Calculated properties

We ran r2SCAN+rVV10 on RaPb₂Se₃ (Immm, orthorhombic) and found that its ΔE(VB1–VB2) is 0.40 eV. We ran DFT-r2SCAN on Pr2PtO4 (Cmce) and found that its ΔE(VB1–VB2) is 0.00 eV. When Sr₂SnSe₃F₂ (Pnma, orthorhombic) is calculated with DFT-r2SCAN, the ΔE(VB1–VB2) is 0.00 eV. We ran DFT-r2SCAN on HfV(PO₄)₃ (R3c, rhombohedral) and found that its ΔE(VB1–VB2) is 0.00 eV. When Na₆H₅F (C2/m, monoclinic) is calculated with DFT-r2SCAN, the ΔE(VB1–VB2) is 0.14 eV. We ran r2SCAN+rVV10 on bismuth telluroiodide (P3m1, trigonal) and found that its ΔE(VB1–VB2) is 0.65 eV. When Ba₂ThPoO₆ (R3̄, rhombohedral) is calculated with DFT-r2SCAN, the ΔE(VB1–VB2) is 1.53 eV. When Ga₅P₃Se₂S (Pmm2, orthorhombic) is calculated with DFT-r2SCAN, the ΔE(VB1–VB2) is 0.23 eV. We ran DFT-r2SCAN on sodium beta-alumina (R3m, rhombohedral) and found that its ΔE(VB1–VB2) is 0.00 eV. When WFeSi (F4̄3m, cubic) is calculated with DFT-r2SCAN, the ΔE(VB1–VB2) is 0.00 eV. We ran r2SCAN+rVV10 on C₁₃H₁₅NO₄ (P1̄, triclinic) and found that its ΔE(VB1–VB2) is 0.29 eV. We ran r2SCAN+rVV10 on RbBiCu₂Cl₆ (R3̄, rhombohedral) and found that its ΔE(VB1–VB2) is 0.00 eV. We ran r2SCAN+rVV10 on C₁₀H₈FNO₄ (P1̄, triclinic) and found that its ΔE(VB1–VB2) is 0.17 eV. We ran r2SCAN+rVV10 on CH2ClI (Pna21) and found that its ΔE(VB1–VB2) is 0.00 eV. We ran r2SCAN+rVV10 on C₁₃H₁₈ClNO₂ (P1̄, triclinic) and found that its ΔE(VB1–VB2) is 0.01 eV. When Cu₃TaSe₃S (R3m, rhombohedral) is calculated with DFT-r2SCAN, the ΔE(VB1–VB2) is 0.02 eV.